First-principles data

HSE06 run on trigonal Eu3MgTa2O9 (P-3m1) finished: calculated electronic band gap = 2.01 eV
r2SCAN run on orthorhombic CsRbSbF5 (Cmcm) finished: number of 5p electrons per antimony atom in filled states = 1.3, occupied Sb 5p band center relative to the valence band maximum = -3.54 eV, number of 2p electrons per fluorine atom in filled states = 5.7, occupied F 2p band center relative to the valence band maximum = -3.14 eV